Calculated properties

[HSE06] monoclinic hafnia, interstitial N adjacent to interstitial N (N_i–N_i), charge -1, spin 1/2, about Ci symmetry, nucleus: O with 4 Hf at 2.13 to 2.35 Å, 2.57 Å from the atom with the most spin, mean of 2 alike: ¹⁷O A-tensor eigenvalue of smallest magnitude = -0.01 MHz, ¹⁷O A-tensor eigenvalue of intermediate magnitude = -0.14 MHz, ¹⁷O HFC principal value A_ii (greatest in magnitude) = -1.51 MHz, core-polarisation term of the isotropic ¹⁷O HFCC = 0.02 MHz
[HSE06] α-aluminum oxide (R-3c), native O interstitial adjacent to interstitial H (O_i–H_i), charge 0, spin 1/2, about C1 symmetry, nucleus: O with 4 Al at 1.83 to 2.04 Å, 3.81 Å from the atom with the most spin (remark: this charge is never the stable one): ¹⁷O A-tensor eigenvalue of smallest magnitude = -8.30 MHz, ¹⁷O A-tensor eigenvalue of intermediate magnitude = -8.37 MHz, ¹⁷O HFC principal value A_ii (greatest in magnitude) = -21.1 MHz, core-polarisation term of the isotropic ¹⁷O HFCC = 3.17 MHz
[HSE06] α-quartz SiO2 (P3221), B on Si's site next to P on Si's site, charge -1, spin 1/2, about C1 symmetry, nucleus: O with 1 B at 1.49 Å and 1 P at 1.60 Å, 1.6 Å from the atom with the most spin (remark: this charge is never the stable one): ¹⁷O A-tensor eigenvalue of smallest magnitude = -56.3 MHz, ¹⁷O A-tensor eigenvalue of intermediate magnitude = -58.4 MHz, ¹⁷O HFC principal value A_ii (greatest in magnitude) = -162 MHz, core-polarisation term of the isotropic ¹⁷O HFCC = 27.1 MHz
[HSE06] hafnon (hafnium orthosilicate), Hf vacancy defect (VHf), charge -3, spin 1/2, about Cs symmetry, nucleus: O with 1 Si at 1.61 Å and 2 Hf at 2.13 to 2.30 Å, 2.74 Å from the atom with the most spin, mean of 2 alike (remark: this charge is never the stable one): ¹⁷O A-tensor eigenvalue of smallest magnitude = 3.06 MHz, ¹⁷O A-tensor eigenvalue of intermediate magnitude = 3.26 MHz, ¹⁷O HFC principal value A_ii (greatest in magnitude) = -9.39 MHz, core-polarisation term of the isotropic ¹⁷O HFCC = 3.22 MHz
[HSE06] 4H-silicon carbide, O replacing C adjacent to O replacing C (OC–OC), 4H polytype, charge +1, spin 1/2, on the hexagonal site of C and the hexagonal site of C, about C1 symmetry, nucleus: O with 2 Si at 1.68 to 1.71 Å, part of the defect, 2.32 Å from the atom with the most spin (remark: this charge is never the stable one): ¹⁷O A-tensor eigenvalue of smallest magnitude = -67.8 MHz, ¹⁷O A-tensor eigenvalue of intermediate magnitude = -68.8 MHz, ¹⁷O HFC principal value A_ii (greatest in magnitude) = -97.0 MHz, core-polarisation term of the isotropic ¹⁷O HFCC = 6.00 MHz
[HSE06] C-type yttria, native O interstitial (O_i), charge +1, spin 1/2, about C1 symmetry, nucleus: O with 4 Y at 2.25 to 2.32 Å, 2.75 Å from the atom with the most spin: ¹⁷O A-tensor eigenvalue of smallest magnitude = 2.34 MHz, ¹⁷O A-tensor eigenvalue of intermediate magnitude = 2.72 MHz, ¹⁷O HFC principal value A_ii (greatest in magnitude) = -8.38 MHz, core-polarisation term of the isotropic ¹⁷O HFCC = 2.85 MHz
[HSE06] InGaZnO4 (P2/m), vacancy of Zn, Ga and Zn ordered in rows, charge -1, spin 1/2, about Cs symmetry, nucleus: O with 2 Ga at 1.84 Å and 1 Zn at 2.16 Å, 3.06 Å from the atom with the most spin (remark: this charge is never the stable one): ¹⁷O A-tensor eigenvalue of smallest magnitude = -0.17 MHz, ¹⁷O A-tensor eigenvalue of intermediate magnitude = -0.17 MHz, ¹⁷O HFC principal value A_ii (greatest in magnitude) = -15.8 MHz, core-polarisation term of the isotropic ¹⁷O HFCC = 4.27 MHz
[HSE06] m-zirconium dioxide, As replacing O (AsO), charge +2, spin 1/2, on the O site with 3 Zr at a mean 2.09 Å, about C1 symmetry, nucleus: O with 4 Zr at 2.05 to 2.34 Å, 2.57 Å from the atom with the most spin (remark: this charge is never the stable one): ¹⁷O A-tensor eigenvalue of smallest magnitude = -9.92 MHz, ¹⁷O A-tensor eigenvalue of intermediate magnitude = -10.1 MHz, ¹⁷O HFC principal value A_ii (greatest in magnitude) = -20.9 MHz, core-polarisation term of the isotropic ¹⁷O HFCC = 2.63 MHz
[HSE06] ordered Hf0.5Zr0.5O2 (Pc), Zr vacancy defect (VZr), polar orthorhombic phase, Hf and Zr in alternate (001) planes, charge -1, spin 1/2, about C1 symmetry, nucleus: O with 1 O at 1.32 Å, 1 Zr at 2.29 Å and 1 Hf at 2.38 Å, 1.32 Å from the atom with the most spin (remark: the state is in doubt): ¹⁷O A-tensor eigenvalue of smallest magnitude = 19.6 MHz, ¹⁷O A-tensor eigenvalue of intermediate magnitude = 24.3 MHz, ¹⁷O HFC principal value A_ii (greatest in magnitude) = -160 MHz, core-polarisation term of the isotropic ¹⁷O HFCC = 48.6 MHz
[HSE06] beta-gallium(III) oxide (C2/m), interstitial N (N_i), charge +1, spin 1, about Cs symmetry, nucleus: O with 3 Ga at 1.84 to 1.92 Å, 2.69 Å from the atom with the most spin, mean of 2 alike: ¹⁷O A-tensor eigenvalue of smallest magnitude = -6.95 MHz, ¹⁷O A-tensor eigenvalue of intermediate magnitude = -7.53 MHz, ¹⁷O HFC principal value A_ii (greatest in magnitude) = -14.2 MHz, core-polarisation term of the isotropic ¹⁷O HFCC = 1.75 MHz
[HSE06] anatase titania, Cu replacing Ti (CuTi), charge 0, spin 3/2, about C2v symmetry, nucleus: O with 3 Ti at 1.92 to 2.00 Å, 3.83 Å from the atom with the most spin, mean of 4 alike (remark: a lower, rearranged state exists): ¹⁷O A-tensor eigenvalue of smallest magnitude = -0.51 MHz, ¹⁷O A-tensor eigenvalue of intermediate magnitude = -0.66 MHz, ¹⁷O HFC principal value A_ii (greatest in magnitude) = -6.90 MHz, core-polarisation term of the isotropic ¹⁷O HFCC = 1.71 MHz